Simulation summary

| Crystal | Case | Functional | Remark | Result |
|---|---|---|---|---|
| bare Mo(110) | band of the antisymmetric Mo-C stretch of C bonded to Co, three Mo and O (the higher in wavenumber of 2 such; one mode per cell) at the reacting site after the step CoCp(CO)2 → Co(C5H5)(CO)* + CO*, 1.1 nm² cell | rev-vdW-DF2 | not checked against measurements; the product may have lower forms | infrared intensity (per cell, field normal to the surface) 0.3 km/mol |
| indium at the coincidence-lattice interface between Ru(0001) and the O-terminated (0001) face of α-quartz SiO2 | one solute per 0.82 nm² of interface, lattice-matched at 13:4 surface cells with a 13.9° twist, mismatch strain of -0.9% and -0.9% taken up by SiO2 | RPBE | not checked against measurements; an idealized interface, with no sites tried inside the SiO2 | segregation energy from a substitutional site in bulk Ru (negative if bound) (most stable site) -1.55 eV |